DFT results

DD-r2SCAN + one-dimensional multiphonon theory with HSE06 coupling run on antiferrodistortive TiSrO3, Ni incorporated on the Ti sublattice (Ni_Ti), overall spin moment 0 μB when the defect charge is 0, 1 μB when it is -1 (remark: one charge is never the lowest (negative U); depends on the cell's size; may include a distortion of the host itself; other routes probably dominate; such values missed their lab check badly, and real capture can be far faster) finished: hole-capture cross section of the -1 charge state at 300 K, direct multiphonon process = 1.8e-15 cm²